First-principles data

K2TlTaSe4 [I-42m, no. 121], (001)-plane biaxial strain: -1.2% by DFT-r2SCAN -> strain component in the direction normal to (001) 0.344 %
YPt3P [P4mm, no. 99], (001)-plane biaxial strain: -3% by DFT-r2SCAN -> strain component in the direction normal to (001) 2.472 %
MgCdSi2P4 [I-4], -2.4% biaxial strain in the (001) plane by DFT-HSE06 -> strain component in the direction normal to (001) 3.036 %
zinc tin diphosphide [P-4m2, no. 115], (001)-plane biaxial strain: +0.8% by DFT-r2SCAN -> strain component in the direction normal to (001) -0.789 %
ordered In0.5Al0.5Sb [P-4m2, no. 115], (001)-plane biaxial strain: -0.8% by DFT-HSE06 -> strain component in the direction normal to (001) 0.780 %
SnGeO2 [P4mm], -3% biaxial strain in the (001) plane by rVV10 -> strain component in the direction normal to (001) 2.409 %
scheelite-type scandium orthovanadate [I41/a, no. 88], (001)-plane biaxial strain: -0.75% by DFT-r2SCAN -> strain component in the direction normal to (001) 0.723 %
AgAlSnS4 [I-4], -0.8% biaxial strain in the (001) plane by DFT-r2SCAN -> strain component in the direction normal to (001) 1.030 %